Simulation summary

1. Mg2GeO4 in P-3m1, +1% biaxial strain in the (0001) plane: r²SCAN hole conductivity effective mass (directional harmonic mean) 4.221 mₑ
2. SnTi2Sr3O9 in #123, -2.4% uniaxial strain along [001]: PBE (remark: doubtful) hole conductivity effective mass (directional harmonic mean) 1.162 mₑ
3. SiO2 in Ima2, +1.5% biaxial strain in the (001) plane, other dimensions held: PBE+D3 (remark: doubtful) hole conductivity effective mass (directional harmonic mean) 4.410 mₑ
4. ordered SnS1.8Se0.2, free-standing 2D crystal, +1% biaxial strain in its plane: PBE hole conductivity effective mass (directional harmonic mean) 0.451 mₑ
5. GeSi2O6 in #21, -0.5% uniaxial strain along [001]: PBE (remark: doubtful) hole conductivity effective mass (directional harmonic mean) 2.843 mₑ
6. ordered Sc0.5In0.5N in #156: PBE hole conductivity effective mass (directional harmonic mean) 0.425 mₑ
7. WO3 in #204, +3.6% shear strain between [001] and [110]: PBE (remark: doubtful) hole conductivity effective mass (directional harmonic mean) 1.896 mₑ
8. ordered WSe0.5Te1.5 in #12: rev-vdW-DF2 (remark: doubtful) hole conductivity effective mass (directional harmonic mean) 1.634 mₑ